Formula  Symmetry  System  Theory  Remark  Result
Ge₅Te₆  C2/m  -  DFT-r2SCAN  -  mean density of states in a window of roughly ±0.4 eV centred on EF 0.440 states/eV per atom
Ni₂Hf₃Si₄  C2/m  -  DFT-PBEsol  -  mean density of states in a window of roughly ±0.4 eV centred on EF 0.362 states/eV per atom
Ag₂Mg₃Sr₂  C2/m  substitutional aluminum on the magnesium site (next to 4 Ag and 2 Mg), sublattice concentration 1/12  DFT-r2SCAN  -  ΔE_sub -0.12 eV
ZnCd₅S₂Se₄  P31m  neutral sulfur-on-cadmium antisite (next to 1 S and 3 Se), 36-atom supercell, referenced to the pure elements  DFT-r2SCAN  -  defect formation energy 3.71 eV
Ti₅As₃  P6₃/mcm  neutral vacancy on the arsenic sublattice, 32-atom cell, Ti-rich growth conditions  r2SCAN+rVV10  doubtful: it includes the strain energy of another functional's geometry  defect formation energy 1.20 eV
Mn3Co5Ni2  P4mm  -  MEAM (force field)  not the ground state  bulk modulus B0 179 GPa
Zn₇CdS₆Se₂  Cm  substitutional arsenic on the sulfur site (site 1 of 6), sublattice concentration 1/12  DFT-HSE06  -  calculated electronic gap between occupied and empty levels 0.000 eV
Cd₂Pb₄Se₅Te  P3̄m1  (101̄0) surface, thickness t = 3.7 Å  LAK  -  electron affinity χ 3.72 eV
Zn₄HgS₅  I4̄  neutral interstitial zinc, 40-atom supercell, referenced to the pure elements  r2SCAN-L  doubtful: it includes the strain energy of another functional's geometry  defect formation energy 2.26 eV
GaHf₂N  P6₃/mmc  (101̄0) surface, thickness t = 8.3 Å  rev-vdW-DF2  -  calculated VBM–CBM gap 0.00 eV
CuGeO3  C2/m  sheet, 2 layers  rVV10  not the ground state  ionization energy 6.65 eV
TiZr₂HfN₄  P6̄m2  (112̄0) surface, thickness t = 7.7 Å  DFT-r2SCAN  -  E_vac − EF 3.83 eV
CdHgSeTe  P1  Ga substituting for Hg (site 2 of 3), 1 in 9  DFT-r2SCAN  -  unit-cell edge length a 4.542 angstrom; b-axis length 8.964 angstrom; length of lattice vector c 9.990 angstrom; average bond length at the dopant site (4 nearest neighbors) 2.520 angstrom; relative variation of the volume per atom -0.414 %
Pd₂Si (palladium silicide)  P31m  substitutional bismuth on the palladium site (4-fold site), sublattice concentration 1/18  DFT-r2SCAN  -  ΔE_sub 4.16 eV
GeTe₂ (germanium ditelluride)  -  slab model of the (001) surface, thickness ≈ 12 Å  DFT-r2SCAN  -  electron affinity χ 4.80 eV
Ga₂RbF₇  Cmmm  -  DFT-r2SCAN  doubtful  hole eff. mass (directional harmonic avg.) 3.872 m_e
Nb2Pd  P4/nmm  Li substituting for Pd, 1 in 8  DFT-r2SCAN  -  ΔE_sub 1.06 eV
Zr2WTi2C5  R3m  B substituting for C (next to 3 Ti and 3 W), 1 in 20  DFT-r2SCAN  -  mean density of states in a window of roughly ±0.4 eV centred on EF 0.221 states/eV per atom
Mn₂ZrB₂  I4/mmm  (100) surface, thickness t = 10.1 Å  DFT-PBEsol  -  E_vac − EF 4.41 eV
Pu (plutonium)  Fddd  (001) surface, thickness t = 10.5 Å  DFT-HSE06  doubtful: it includes the strain energy of another functional's geometry  E_surf 2.33 J m-2
Cu₆PdPt  P4/mmm  substitutional manganese on the palladium site, sublattice concentration 1/4  PET-OMat-S (machine-learned potential)  -  ΔE_sub 0.73 eV
PdMgF₄  Cmmm  (010) surface, thickness t = 6.7 Å  DFT-r2SCAN  -  calculated VBM–CBM gap 0.00 eV
CaCs₂ClI₃  Immm  (010) surface, thickness t = 6.0 Å  DFT-PBEsol  -  ionization energy 5.83 eV
Li3LaNb4O12  Im-3  -  DFT-r2SCAN  -  mean density of states in a window of roughly ±0.4 eV centred on EF 0.197 states/eV per atom
Rb2KAg3Sb2  R-3m  Sr substituting for K, 1 in 4  DFT-r2SCAN  -  unit-cell edge length a 6.331 angstrom; length of lattice vector c 22.59 angstrom; average bond length at the dopant site (18 nearest neighbors) 4.097 angstrom; relative variation of the volume per atom -2.467 %
BiCu₂AgF₈  I422  -  DFT-HSE06  doubtful  calculated max. energy gap near EF 3.661 eV
Y3IrO  Cmcm  (100) surface, 3.7 Å film  DFT-HSE06  -  E_vac − EF 2.83 eV
Pb₅CdS₆  C2/m  -  PET-OMat-S (machine-learned potential)  -  E_f -0.53 eV/atom
FeYGe₂  R3̄m  (112̄0) surface, thickness t = 8.0 Å  DFT-PBEsol  not the ground state; doubtful  magnetization M 0.15 μ_B/atom
AlZnFe₂  I4̄m2  -  DFT-PBEsol  -  mean atomic volume 12.1 Å³ per atom
MgMoO₄ (magnesium molybdate)  P4/nbm  -  DFT (LDA)  doubtful  hole eff. mass (directional harmonic avg.) 1.748 m_e
W₂B₃  Imm2  (100) surface, thickness t = 9.1 Å  DFT-r2SCAN  -  E_vac − EF 5.11 eV